{"compound": "ordered NiGe₀.₂₅Si₀.₇₅", "space_group": "Pm", "method": "r²SCAN", "density of states within about 0.2 eV of the Fermi energy [states/eV per atom]": 0.260}